Computed values

At the DFT (PBEsol) level, Bi substituting for Sb (Bi$_{\mathrm{Sb}}$) in La$_5$Ni$_2$Sb [Fmmm] (site fraction 1/4) shows a lattice parameter along the a axis of 11.27 Å, a length of lattice vector b of 11.29 Å, a cell parameter along the c axis of 13.54 Å, a mean distance between the dopant and its 10 nearest neighbours of 3.419 Å and a change in average atomic volume of 0.619 %. According to DFT (PBEsol), Mn substituting for Fe (Mn$_{\mathrm{Fe}}$) in Fe$_2$Co$_3$Pt$_4$ [C2/m] (12.5% Mn doping) has a lattice parameter along the a axis of 8.270 Å, a length of lattice vector b of 3.750 Å, a cell parameter along the c axis of 7.871 Å, a mean distance between the dopant and its 12 nearest neighbours of 2.649 Å and a change in average atomic volume of 0.186 %. According to DFT (r2SCAN), YScO$_4$ [Cm] has a lattice parameter along the a axis of 6.687 Å, a length of lattice vector b of 3.558 Å, a cell parameter along the c axis of 5.945 Å and a ∠(a, c) of the conventional cell of 96.06 degrees. At the DFT (r2SCAN) level, ZrCrB [P4/nmm] shows a lattice parameter along the a axis of 3.374 Å, a cell parameter along the c axis of 6.781 Å, a theoretical density of 6.629 g/cc, a ⟨d$_{NN}$⟩ of 2.352 Å and a shortest interatomic distance of 2.256 Å. At the hybrid DFT (HSE06) level, BaGa$_4$O$_7$ [C2/c] shows a lattice parameter along the a axis of 13.69 Å, a length of lattice vector b of 9.420 Å and a cell parameter along the c axis of 5.797 Å. According to r2SCAN+D3(BJ), Te substituting for S (Te$_{\mathrm{S}}$) in sulfur trioxide (SO$_3$) [P2$_1$/c] (site fraction 1/8) has a lattice parameter along the a axis of 6.101 Å, a length of lattice vector b of 4.120 Å, a cell parameter along the c axis of 9.019 Å, a mean distance between the dopant and its 2 nearest neighbours of 1.761 Å and a change in average atomic volume of 2.469 %. According to DFT (r2SCAN), Ra$_2$CaPtO$_6$ [Fm-3m] has a lattice parameter along the a axis of 8.467 Å. According to DFT (r2SCAN), Ti3Si2 [P4/mbm] has a lattice parameter along the a axis of 6.673 Å, a cell parameter along the c axis of 3.404 Å, a theoretical density of 4.378 g/cc, a ⟨d$_{NN}$⟩ of 2.502 Å and a mean nearest-neighbour (NN) distance of titanium for a coordination number of 4 of 2.606 Å. According to DFT (r2SCAN), Au substituting for Pt in YPtCuGa2 [P4/nmm] (1 in 6) has a lattice parameter along the a axis of 4.166 Å, a cell parameter along the c axis of 10.27 Å, a mean distance between the dopant and its 5 nearest neighbours of 2.615 Å and a change in average atomic volume of 0.308 %. According to DFT (r2SCAN), Te substituting for Se (3-fold site) in Sb5Se8 [F-43m] (1 in 32) (remark: doubtful: the cells may differ in a second way, such as a distortion that only some of them made, so their differences needn't come from the stated change) has a lattice parameter along the a axis of 11.85 Å and a change in average atomic volume of 0.449 %. At the hybrid DFT (HSE06) level, As substituting for N (As$_{\mathrm{N}}$) (site 2 of 5) in aluminum nitride (AlN) [R3m] (site fraction 1/35) shows a lattice parameter along the a axis of 3.117 Å, a cell parameter along the c axis of 37.92 Å, a mean distance between the dopant and its 4 nearest neighbours of 2.244 Å and a change in average atomic volume of 2.341 %. At the DFT (r2SCAN) level, HfRu$_2$FeC [C2/m] shows a lattice parameter along the a axis of 5.732 Å, a length of lattice vector b of 5.731 Å, a cell parameter along the c axis of 3.836 Å, a theoretical density of 11.82 g/cc, a ⟨d$_{NN}$⟩ of 2.136 Å and a mean nearest-neighbour (NN) distance of hafnium for a coordination number of 12 of 2.815 Å.